| crystal | space group | case | method | remark | formation enthalpy [eV] |
|---|---|---|---|---|---|
| TaW2Mo | #71 | neutral Ta-site vacancy (VTa), 36-atom host supercell, chemical potentials taken from the elemental phases | HSE06 | doubtful: it includes the strain energy of another functional's geometry | 5.51 |
| In2Ga2S3Se | #160 | neutral Se-site vacancy (VSe), 32-atom host supercell, chemical potentials taken from the elemental phases | r2SCAN+D3(BJ) | - | 3.36 |
| Pt7Ge | #225 | neutral Pt-site vacancy (VPt) (next to 2 Ge and 10 Pt), 32-atom supercell, Ge-rich conditions | r2SCAN+SOC | - | 0.38 |
| Ag2Te2Se | P-1 | neutral H interstitial, 30-atom cell, from the pure elements | r2SCAN | doubtful: it includes the strain energy of another functional's geometry | 0.64 |
| ZrNi2Cu | #139 | neutral Zr on the Ni site (ZrNi), 32-atom host supercell, chemical potentials taken from the elemental phases | PBEsol | - | 1.97 |
| Y4GaTeSe2 | P2/m | neutral Te vacancy, 32-atom cell, from the pure elements | vdW-DF3-opt2 | doubtful: it includes the strain energy of another functional's geometry | 3.64 |
| Nb5GaSn2 | #15 | neutral Nb-site vacancy (VNb) (15-fold site), 32-atom host supercell, chemical potentials taken from the elemental phases | HSE06 | doubtful: it includes the strain energy of another functional's geometry | 2.49 |
| Mg3ZnO4 | #44 | neutral Zn-site vacancy (VZn), 32-atom host supercell, chemical potentials taken from the elemental phases | r2SCAN | - | 5.83 |
| Hf5In3 | Cmmm | neutral In vacancy (next to 10 Hf and 2 In), 32-atom cell, Hf-rich | N12 | doubtful: it includes the strain energy of another functional's geometry | 2.85 |
| NaLi4NBr2 | #166 | neutral Li-site vacancy (VLi) (6-fold site), 32-atom host supercell, chemical potentials taken from the elemental phases | SCAN | doubtful: it includes the strain energy of another functional's geometry | 1.40 |
| NbWMo2Si8 | I4/mmm | neutral Si-on-Mo antisite, 24-atom cell, from the pure elements | r2SCAN-L | - | 5.06 |
| Pt5Cu3 | #1 | neutral Pt-site vacancy (VPt) (site 4 of 5), 24-atom supercell, Cu-rich conditions | PBEsol | - | 1.36 |
| Pt4Ni | I4/m | neutral Ni vacancy, 30-atom cell, Pt-rich | PET-OMat-S (machine-learned potential) | - | 0.75 |
| In2PAs | #156 | neutral In on the As site (InAs), 36-atom host supercell, chemical potentials taken from the elemental phases | PBEsol | - | 0.11 |
| Ge5Si11 | #8 | neutral Si-site vacancy (VSi) (site 3 of 11), 32-atom supercell, Ge-rich conditions | HSE06 | doubtful: it includes the strain energy of another functional's geometry | 3.14 |
| Hg3ZnS4 | #215 | neutral S-site vacancy (VS), 32-atom host supercell, chemical potentials taken from the elemental phases | r2SCAN+SOC | doubtful: it includes the strain energy of another functional's geometry | 1.71 |
| Al2TaNbO8 | #5 | neutral Ta on the Al site (TaAl) (site 2 of 2), 24-atom host supercell, chemical potentials taken from the elemental phases | SOGGA | doubtful | 2.94 |
| TiIrCuAl | #216 | neutral Ti on the Al site (TiAl), 32-atom host supercell, chemical potentials taken from the elemental phases | r2SCAN+SOC | - | 0.49 |
| CdSb6S8I4 | P-1 | neutral Sb vacancy (site 2 of 3), 38-atom cell, from the pure elements | r2SCAN | doubtful: it includes the strain energy of another functional's geometry | 2.41 |
| BaGaAlS4 | #125 | neutral Ga on the Al site (GaAl), 28-atom host supercell, chemical potentials taken from the elemental phases | MACE-MPA-0 (machine-learned potential) | - | 1.05 |
| Ga5AlNP5 | #6 | neutral Li interstitial defect (Li_i), 24-atom host supercell, chemical potentials taken from the elemental phases | r2SCAN+D3(BJ) | - | 0.12 |
| InGaSeTe | #156 | neutral Se-site vacancy (VSe) (site 1 of 3), 36-atom host supercell, chemical potentials taken from the elemental phases | PET-MAD-S 1.6+D3(BJ) (machine-learned potential) | - | 2.83 |
| BaGdAuSe3 | #63 | neutral Se-site vacancy (VSe) (next to 2 Au, 2 Ba and 2 Gd), 36-atom host supercell, chemical potentials taken from the elemental phases | r2SCAN | - | 1.83 |
| Y3CuGa2Al3 | #157 | neutral Y on the Al site (YAl), 27-atom host supercell, chemical potentials taken from the elemental phases | r2SCAN+SOC | doubtful: it includes the strain energy of another functional's geometry | 1.69 |
| Ga3AlN4 | #160 | neutral Ga-site vacancy (VGa) (site 2 of 3), 32-atom host supercell, chemical potentials taken from the elemental phases | HSE06 | - | 7.46 |
| Cu2CdSnS3Se | #8 | neutral S interstitial (S_i), 32-atom host supercell, chemical potentials taken from the elemental phases | LDA | doubtful: it includes the strain energy of another functional's geometry | 1.07 |
| In3Al5N8 | Cm | neutral In vacancy (site 3 of 3), 48-atom cell, from the pure elements | optPBE-vdW | doubtful: it includes the strain energy of another functional's geometry | 5.29 |
| La3Pt2Si4 | C2/m | neutral La-on-Pt antisite, 27-atom cell, from the pure elements | AM05 | doubtful: it includes the strain energy of another functional's geometry | 3.29 |
| manganese selenide | #166 | neutral Se on the Mn site (SeMn) (7-fold site), 24-atom supercell, Se-rich conditions | HSE06 | not the ground state; doubtful: it includes the strain energy of another functional's geometry | 3.13 |
| Sc5AsTe5 | #12 | neutral Sc-site vacancy (VSc) (site 3 of 3), 33-atom host supercell, chemical potentials taken from the elemental phases | LDA | doubtful: it includes the strain energy of another functional's geometry | 2.33 |
| Ti2NbCo3 | #74 | neutral Co on the Ti site (CoTi) (12-fold site), 24-atom host supercell, chemical potentials taken from the elemental phases | r2SCAN+rVV10 | - | 0.24 |
| YScAlN3 | P3m1 | neutral Y vacancy (site 2 of 2), 48-atom cell, from the pure elements | LDA | doubtful: it includes the strain energy of another functional's geometry | 8.57 |